r²SCAN predicts that 8H perovskite NaBa₄Ru₃O₁₂ has an electron mass (in the ab plane) of 3.8 m_e. r²SCAN gives trigonal Ba3 O6 Sn2 Sr1 (space group P3̄m1, trigonal) an electron mass (in the ab plane) of 0.51 m_e and an electron mass (along c) of 1.4 m_e. r²SCAN predicts that Rb2Li2CeO4 (space group C2/m) has an electron mass (along b) of 12 m_e. r²SCAN predicts that tetragonal O6 Rh1 Sr2 Ta1 (space group I4/m, tetragonal) has an electron mass (in the ab plane) of 0.32 m_e. r2SCAN+rVV10 gives C34H26 (space group P-1) an electron mass (at 16° from a) of 1.0 m_e and an electron mass (at 17° from the normal to the ac plane) of 8.9 m_e. r²SCAN gives YCuS2 (space group P21/c) an electron mass (along b) of 0.38 m_e, an electron mass (at 18° from [101]) of 0.39 m_e and an electron mass (at 21° from [10−1]) of 1.2 m_e. r²SCAN predicts that orthorhombic Ac2 H1 Li1 S3 (space group Immm, orthorhombic) has an electron mass (along a) of 0.39 m_e, an electron mass (along b) of 0.40 m_e and an electron mass (along c) of 1.3 m_e. r2SCAN+rVV10 predicts that monoclinic Ag2 Hg2 S6 U1 (space group C2/m, monoclinic) has an electron mass (at 12° from c) of 39 m_e. r²SCAN predicts that tetragonal Cu2 O5 Sc2 Se2 Sr3 (space group I4/mmm, tetragonal) has an electron mass (in the ab plane) of 0.34 m_e and an electron mass (along c) of 0.45 m_e. r2SCAN+rVV10 predicts that monoclinic Ag1 Ba1 Se4 Ta1 (space group P2₁/m, monoclinic) has an electron mass (at 17° from the normal to the ab plane) of 1.9 m_e, an electron mass (along b) of 3.6 m_e and an electron mass (at 17° from a) of 5.4 m_e. r2SCAN+rVV10 predicts that Pb4SeS3 (space group Cmmm) has an electron mass (along b) of 0.18 m_e, an electron mass (along a) of 0.19 m_e and an electron mass (along c) of 0.20 m_e. r²SCAN predicts that Ba2(OH)2ICl (space group P3m1) has an electron mass (in the ab plane) of 0.51 m_e and an electron mass (along c) of 0.41 m_e.